Computed values

K6HgS4 [P63mc]
functional: r2SCAN+rVV10
gap slope with pressure: 36.3 meV/GPa
theoretical gap slope with log volume: -0.88 eV
theoretical least direct gap slope with log volume: -0.88 eV
hydrostatic bulk modulus: 24.2 GPa

AgC12N2H8Cl [C2]
functional: r2SCAN+rVV10
gap slope with pressure: -85.3 meV/GPa
theoretical gap slope with log volume: 1.39 eV
theoretical least direct gap slope with log volume: 1.23 eV
hydrostatic bulk modulus: 16.3 GPa

C5H4MgN2O5 [P21]
functional: r2SCAN+rVV10
gap slope with pressure: -42.3 meV/GPa
theoretical gap slope with log volume: 1.49 eV
theoretical least direct gap slope with log volume: 1.09 eV
hydrostatic bulk modulus: 35.2 GPa

Rb2CrF5 [Pnma]
functional: r2SCAN+U
gap slope with pressure: 18.5 meV/GPa
theoretical gap slope with log volume: -0.70 eV
theoretical least direct gap slope with log volume: -0.70 eV
log moment slope with log volume: 0.03
hydrostatic bulk modulus: 38.0 GPa

KYS2 [R-3m]
functional: r2SCAN+rVV10
gap slope with pressure: -42.2 meV/GPa
theoretical gap slope with log volume: 2.07 eV
theoretical least direct gap slope with log volume: 2.06 eV
hydrostatic bulk modulus: 49.0 GPa

Cu(IO3)2·2H2O [P21/c]
functional: r2SCAN+rVV10
gap slope with pressure: -50.9 meV/GPa
theoretical gap slope with log volume: 1.69 eV
theoretical least direct gap slope with log volume: 1.69 eV
log moment slope with log volume: 0.08
hydrostatic bulk modulus: 33.1 GPa

spinel nickel germanate
functional: r2SCAN+U
gap slope with pressure: 22.6 meV/GPa
theoretical gap slope with log volume: -4.69 eV
theoretical least direct gap slope with log volume: -4.69 eV
log moment slope with log volume: 0.04
hydrostatic bulk modulus: 208 GPa
experiment: bulk modulus 203 GPa

HgC4N2H4Cl2 [Imma]
functional: r2SCAN+rVV10
gap slope with pressure: -177 meV/GPa
theoretical gap slope with log volume: 3.13 eV
theoretical least direct gap slope with log volume: 2.87 eV
hydrostatic bulk modulus: 17.7 GPa